First-principles data

Task: estimate the HISS result for B20 PtAl (P213).
Answer: lowest zone-centre optic mode frequency (negative when imaginary) 99.22 cm^-1

Task: estimate the PBEsol result for Ni₇Cu (Fm3̄m) (on the lattice of Pd7Cu) (remark: without LO-TO splitting).
Answer: maximum zone-center phonon frequency (no LO-TO splitting) 125 cm^-1

Q: What does GFN1-xTB (tight binding) give for Cu₂HgCl₃I (P1) (remark: doubtful)?
A: The harmonic average of the effective mass of holes over crystal directions is 4.801 m₀.

Q: What does LDA give for CsRb2MgBr5 (Immm) (+1.5% biaxial strain in the (100) plane)?
A: The mean atomic volume is 35.3 Å^3/atom.

Task: estimate the MACE-MPA-0 (machine-learned potential) result for Sr3Ca2Bi2O2 (P-4m2) (remark: doubtful: the cell and its end members may not have kept one structure).
Answer: mixing energy relative to Sr₅Bi₂O₂ and Ca₅Bi₂O₂ in the P4/mmm structure 26.31 meV/atom

Q: What does r2SCAN give for Y₂CoPtC (P4/mmm)?
A: The average DOS within approximately ±0.2 eV of the Fermi level is 0.430 states/eV per atom, the directionally averaged bare plasma frequency is 5.055 eV, the intraband plasma frequency ωp (E ∥ ab) is 3.968 eV, the Drude plasma energy ħω_p along the c axis is 6.720 eV, the ρ × λ (directional average) is 12.27 10⁻¹⁶ Ω m² and the in-plane ρλ product is 18.77 10⁻¹⁶ Ω m².

Q: What does rev-vdW-DF2 give for TeS₂ (C2) (at 4 GPa)?
A: The mean atomic volume is 22.3 Å^3/atom.

Task: estimate the rVV10 result for Hf2TaMoS4Se4 (C2/m) (remark: not the ground state).
Answer: mean atomic volume 22.7 Å^3/atom

Task: estimate the optB88-vdW result for Ca₃In₂Al (P4/mmm).
Answer: calculated band gap Eg 0.00 eV

Task: estimate the HISS result for LuGaO₃ (R3̄c).
Answer: lowest zone-centre optic mode frequency (negative when imaginary) -142.7 cm^-1

Task: estimate the PET-OMat-S (machine-learned potential) result for InTlAl₃Sb₅ (Imm2).
Answer: heat of formation -0.07 eV per atom

Q: What does SevenNet-0 (machine-learned potential) give for Ta₃CN₂ (Ima2)?
A: The mean atomic volume is 11.8 Å^3/atom.